DFT results

Formula	Space group	System	Theory	Remark	Result
KCaBr3	Pnma	(010) surface, ending in KBr over Br, from the bulk band edges	r2SCAN+rVV10	-	valence band maximum below the vacuum level 6.6 eV
Pt3Ga7	Im-3m	Vac_Pt^0 defect, platinum-rich environment	DFT-r2SCAN	-	formation energy without structural relaxation 2.92 eV; change in net magnetisation 0.0 μ_B
monoclinic HfO2	P21/c	Ba on Hf's site next to Sn on Hf's site	DFT-HSE06	the host may rearrange around Ba_Hf–Sn_Hf(0); the host may rearrange around Ba_Hf(0)	pairing energy (neutral defects, > 0 is attractive) 0.62 eV
PtSnTe	Pca21	Vac_Te defect, growth conditions most conducive to defect formation	r2SCAN with HSE06 band edges	-	E_form at the VBM (q = +2) 1.60 eV; E_form at the VBM (q = +1) 1.74 eV; E_form at the VBM (q = 0) 1.90 eV